[r²SCAN] MnPd5P (P4/mmm), on the lattice of MnNi5P: average DOS within approximately ±0.2 eV of the Fermi level = 0.206 states/eV per atom, spin polarization near the Fermi level = 58.37 %, largest atomic spin magnetic moment = 3.801 μ_B
[r²SCAN] Hf2VWC4 (C2/m): average DOS within approximately ±0.2 eV of the Fermi level = 0.355 states/eV per atom
[r²SCAN] HgSn2Se3 (I4/mmm): average DOS within approximately ±0.2 eV of the Fermi level = 0.302 states/eV per atom
[PBEsol] AlW8 (I4/mmm): average DOS within approximately ±0.2 eV of the Fermi level = 0.532 states/eV per atom
[r²SCAN] Ag2Au (P-3m1): average DOS within approximately ±0.2 eV of the Fermi level = 0.260 states/eV per atom, Fermi velocity averaged over the Fermi surface = 13.58 10⁵ m/s, arithmetic mean of the Voigt and Reuss shear moduli = 27.06 GPa, E_Hill = 75.50 GPa, single-crystal elastic constant C11 = 160.2 GPa, single-crystal elastic constant C12 = 102.9 GPa
[HSE03] ZrNi4Sb (F-43m): average DOS within approximately ±0.2 eV of the Fermi level = 0.133 states/eV per atom, spin polarization near the Fermi level = -2.17 %, largest atomic spin magnetic moment = 0.459 μ_B
[SCAN] PdAg2Se (Cmcm): average DOS within approximately ±0.2 eV of the Fermi level = 0.123 states/eV per atom
[TASK] V2MoPb (Ama2): average DOS within approximately ±0.2 eV of the Fermi level = 0.430 states/eV per atom